Calculated properties

AsS₅Y₆ (C2/m) by PBEsol -> mean density of states in a window of roughly ±0.4 eV centred on E_F 0.396 states/eV per atom, VRH shear modulus G 51.17 GPa, isotropic Young's modulus in the Voigt–Reuss–Hill (VRH) scheme 130.9 GPa, highest zone-center phonon frequency of the computed cell 302.1 cm^-1, ν (Hill average) 0.280, polycrystalline longitudinal sound velocity 5.735 km s⁻¹
Y3Cu2Ga9 (C2/m), neutral Ga vacancy (6-fold site), 28-atom cell, from the pure elements by BEEF-vdW (remark: doubtful: it includes the strain energy of another functional's geometry) -> defect formation energy 0.6 eV
Al₂GdSi₂ (P3̄m1), (112̄0)-oriented surface, d_slab = 8.3 Å by HSE06 -> calculated VBM–CBM gap 0.0 eV
C₃N₆Y₂ (C2/m), aluminum substitutional on carbon (site 1 of 2), 1 out of 9 by r²SCAN -> total spin magnetic moment of the cell 1 Bohr magnetons, maximum local spin moment 0.568 Bohr magnetons